At the DFT (PBEsol) level, GdY₂Ag₃In₃ (space group Amm2, #38) ((001) biaxial strain, ε = +1%) shows an a-axis length of 4.049 Å, a unit cell dimension b of 13.40 Å, a c-axis lattice parameter of 7.591 Å, a mass density of 8.092 g/cm^3, a mean NN distance of 2.919 Å and a d_min(In–first shell) of 2.810 Å. According to DFT (r2SCAN), Ni₂P₂O₇ (space group C2/m, #12) has a formation energy of -2.03 eV per atom. According to hybrid DFT (HSE06), NaLiScSbS₄ (space group P2/m, #10) has an average volume per atom of 20.2 Å^3/atom. According to DFT (PBEsol), ScPt2Zn (space group Fm-3m) (remark: without LO-TO splitting) has a highest optical phonon frequency at Γ of 253 1/cm. According to PET-OMat-S (machine-learned potential), Sc₂PdRh (space group P4/mmm, #123) has a K0 of 122 GPa. According to rVV10, CSe₂ (space group R-3c, #167) (under 1 GPa) has a hole eff. mass (directional harmonic avg.) of 1.347 mₑ and a median of the optical transition energies of 3.067 eV. At the hybrid DFT (HSE06) level, MgZn₂HgSe₄ (space group Fmm2, #42) shows a mass density of 5.493 g/cm^3 and a mean NN distance of 2.515 Å. At the DFT (PBEsol) level, Hg₃Zn₄Te₇ (space group R3m, #160) (R3m ordered phase, 29% dissimilar pairs) shows an average volume per atom of 30.7 Å^3/atom. According to EV93, In₂Si₂O₇ (space group P2₁/m, #11) has an average electron effective mass of 0.36 mₑ. At the PET-OMat-S (machine-learned potential) level, Ta₂TiSi₃C₆ (space group P3m1, #156) (remark: without LO-TO splitting) shows a highest optical phonon frequency at Γ of 758 1/cm. At the hybrid DFT (HSE06) level, LuNi₂TaO₆ (space group R3, #146) shows a calculated direct band gap of 4.825 eV, a polycrystalline shear modulus in the Voigt-Reuss-Hill approximation of 78.77 GPa, a Young's modulus (Voigt–Reuss–Hill average) of 205.8 GPa, an elastic tensor component C11 of 289.3 GPa, an elastic tensor component C12 of 138.4 GPa and an elastic tensor component C13 of 120.9 GPa. At the PBEsol+D3 level, RbIBr2 (space group R-3m) shows an average electron effective mass of 1.03 mₑ. At the RPA@r²SCAN level, Co₂Ga₃ (space group P-3m1, #164) shows a formation energy of -0.22 eV per atom. As measured, unstrained Np (β, P4/nmm) has a band gap of 0 eV (metallic, no gap). At the DFT (PBEsol) level, Np (space group P4/nmm) (+1% biaxial strain in the (001) plane) shows a calculated band-gap energy of 0.00 eV. At the r²SCANh level, C9H5N (space group P-1) (+1.5% biaxial strain in the (001) plane) shows a calculated direct band gap of 3.773 eV. At the hybrid DFT (HSE06) level, Cs2TlCrF6 (space group Fm-3m) shows a net magnetization of 0.30 Bohr magnetons per atom. At the hybrid DFT (HSE06) level, CuFeBr₂I₂ (space group P1, #1) shows a largest Cu–ligand distance in the first coordination shell of 2.609 Å. At the rVV10 level, C₆H₆S₆ (space group P2₁/c, #14) shows a calculated band-gap energy of 2.11 eV. At the hybrid DFT (HSE06) level, Cu₂HgSnSTe₃ (space group Cm, #8) (remark: doubtful) shows a calculated band-gap energy of 0.39 eV. At the DFT (PBEsol) level, KBa₂BiO₅ (space group Immm, #71) ((010) biaxial strain, ε = -0.5%) (remark: doubtful) shows a hole eff. mass (directional harmonic avg.) of 1.752 mₑ. At the DFT (PBEsol) level, Nb3NiO8 (space group Cm) shows a K0 of 154 GPa. At the DFT (r2SCAN) level, TaZn₇ (space group Fm-3m, #225) (under uniaxial strain of +1.5% in the [111] direction) shows an average volume per atom of 14.9 Å^3/atom. According to PBEsol+DMFT, SrRuO₃ (space group P6₃mc, #186) (under 10 GPa) has a maximum long-time d-shell magnetic moment in the paramagnetic phase of 0.646 μ_B, a largest unscreened (instantaneous) d-shell local moment of 1.615 μ_B and a quasiparticle mass enhancement of 1.753. At the optB88-vdW level, C5H14ClN3 (space group P21/c) (at 8 GPa) shows a calculated band-gap energy of 3.99 eV. At the PET-OMat-S (machine-learned potential) level, ScPt₃Ge (space group P4mm, #99) shows a K0 of 122 GPa. According to PBEsol+SOC, RhAgP₂O₈ (space group C2/m, #12) ((001) biaxial strain, ε = +3%) has a net magnetization of 0.01 Bohr magnetons per atom. At the HSEsol level, CdZn₄Se₂Te₃ (space group C2/m, #12) (under 1.5 GPa) shows a calculated band-gap energy of 0.00 eV. At the DFT (r2SCAN) level, Y₅ScNi₂Zn₄ (space group C2/m, #12) ((001) biaxial strain, ε = +2%) shows an a-axis length of 10.12 Å, a unit cell dimension b of 7.071 Å, a c-axis lattice parameter of 7.563 Å, a mass density of 5.656 g/cm^3, a mean NN distance of 2.902 Å and a d_min(Sc–first shell) of 2.957 Å. At the DFT (PBEsol) level, Cr5Fe (space group Cmmm) (remark: doubtful: two programs disagree under PBEsol) shows a net magnetization of 0.30 Bohr magnetons per atom. According to MS-B86bl, TaSeS (space group R-3m, #166) has a DOS within ~0.4 eV of EF of 0.461 states/eV per atom. According to optPBE-vdW, NbWMoTe₆ (space group Cm, #8) (remark: doubtful: it includes the strain energy of another functional's geometry) has a formation energy of -0.22 eV per atom. At the SevenNet-0 (machine-learned potential) level, Ag ((110) biaxial strain, ε = -1.5%) shows a strain-induced change in total energy of 2.228 meV per atom and a ⟨σ∥⟩ (tension positive) of -1.316 GPa.